Computed values

Task: estimate the r2SCAN+SOC result for GaSc2C (space group R3m).
Answer: N(E) within ~0.2 eV of EF 0.464 states/eV per atom and average electron speed at the Fermi level 3.409 10⁵ m/s

Q: What does GFN1-xTB (tight binding) give for GeSi9C2 (space group Pmm2)?
A: The transverse elastic wave velocity in the polycrystal is 4.661 km/s and the elastic-constant Debye temperature TD is 590.9 K.

Q: What does HSE12s give for Ir5Mo (space group Cmmm)?
A: The lowest zone-center optical phonon frequency (negative if imaginary) is 100.5 cm⁻¹.

Task: estimate the GGA-PBEsol result for SnCaBa2Se3S (space group Pm) (remark: doubtful).
Answer: hole effective mass (harmonic mean over directions) 0.451 m0

Task: estimate the PET-OMAD-S (machine-learned potential) result for In2MgSr (space group Fm-3m) (remark: without LO-TO splitting).
Answer: maximum zone-center phonon frequency (no LO-TO splitting) 153 cm⁻¹

Q: What does GGA-PBEsol give for BaAg3Si (space group R3m)?
A: The lowest zone-center optical phonon frequency (negative if imaginary) is -25.86 cm⁻¹.

Q: What does GGA-PBEsol give for CuHf3Mg2 (space group P4/mmm)?
A: The lowest zone-center optical phonon frequency (negative if imaginary) is 58.89 cm⁻¹.

Q: What does GGA-PBEsol give for ZnLiSbO4 (space group I-4)?
A: The formation energy per atom is -1.49 eV/atom.